| Compound | Symmetry | Case | Theory | Remark | ²⁹Si isotropic hf coupling (A_xx + A_yy + A_zz)/3 [MHz] | Anisotropic ²⁹Si hyperfine constant b (A∥ = a + 2b) [MHz] |
|---|---|---|---|---|---|---|
| 3C-SiC | #216 | vanadium atom occupying a silicon lattice site, 3C polytype, charge 0, spin 1/2, about D2d symmetry, nucleus: Si with 4 C at 1.89 Å, 4.36 Å from the atom with the most spin, mean of 4 alike | PBEsol on HSE06 geometries | not a gapped ground state in this method; the isotropic part lacks core polarization | -0.88 | -0.12 |